Co grown pseudomorphically on Re(0001) | r2SCAN+rVV10 | ε∥ vs. own hcp (0001) (+ tensile, − compressive): 11.7 %
SiFI3 adsorbed on Si-terminated C49-TiSi2(021) (axes a < c < b) | rev-vdW-DF2 (remark: this method missed its lab check; some starts fell apart, so it may be short-lived) | adsorption energy E_ads (negative = bound): -0.58 eV | formation energy ΔEf with respect to gaseous HF, SiH₄, HI and H₂: -3.74 eV
the reaction cyclo[CCHCHCHCH]* → CHCHCHCHC* on Al/Rh-terminated RhAl(110) | optB88-vdW//rev-vdW-DF2 (remark: not checked against measurements) | reaction energy for separately adsorbed reactants and products: 0.61 eV
zinc blende GeSi, Re_Ge, ordered model, charge -1, no free-carrier scattering, 1e20 defects/cm³ | r2SCAN + T-matrix and Boltzmann transport (remark: this method missed its lab check on dopants that give free carriers; the real, disordered material conducts heat much less well) | average rate of phonon scattering by defects at 0.5 THz: 0.031 ns⁻¹ | average rate of phonon scattering by defects at 1 THz: 0.57 ns⁻¹ | average rate of phonon scattering by defects at 1.5 THz: 4.1 ns⁻¹ | average rate of phonon scattering by defects at 2 THz: 34 ns⁻¹ | average rate of phonon scattering by defects at 3 THz: 78 ns⁻¹ | average rate of phonon scattering by defects at 4 THz: 42 ns⁻¹
O vacancy with added N near the amorphous Al₂O₃/amorphous InGaZn₄O₇ interface, 1.9 Å into the amorphous Al2O3 from interface 1 | HSE06 (remark: one site in one model) | net spin polarization N↑ − N↓ in charge state +4: 1 μ_B | nearest-neighbor distance of the N atom, to O, charge state +4: 1.301 angstrom | IAO charge of the N atom, charge state +4: 0.15 e | largest atomic Hirshfeld spin population, on N, charge state +4: 0.54 μ_B
clean InN(0001) surface with indium adatoms in a (2×2) arrangement, neutral Ga atom on In's site, 1.30 nm² cell | r2SCAN+rVV10 | Bader charge of the Ga atom (in the top atomic layer (a site that bears an adatom)): 1.50 e | Bader charge of the Ga atom (in the fifth atomic layer): 1.65 e
silicon carbide in P6₃mc, no. 186, 1/3[11̄00](0001) slip, 6H polytype, in the glide set, with 2×10²⁰ free electrons per cm³ | HSE06 on r2SCAN geometries (remark: not checked against measurements) | γus (normal relaxation only): 3148 mJ/m² | generalised stacking fault energy at complete slip, with relaxation restricted to the normal direction: -10.3 mJ/m²
am-InGaZnO₄, Ga atom (with a share of the trapped electrons; neighbours O at 1.92, 1.93 and 1.96 Å; nearest metal Zn at 2.49 Å; 1.6 Å from the defect) at an O vacancy holding one H (charge -1; as H on metal; the missing O was bonded to 2 Ga and 1 Zn; nearest metals Ga at 1.6 Å, Zn at 1.6 Å, Ga at 1.9 Å, Zn at 3.6 Å and Ga at 3.8 Å) | r²SCAN (remark: such values missed their lab check; a learned potential made the glass; metals trap two of the electrons, and in HSE06 such forms are almost never as stable as charge +1; includes a lasting rearrangement of the glass) | ⁷¹Ga NMR quadrupolar coupling parameter C_Q: 26.9 MHz | quadrupole asymmetry parameter η: 0.68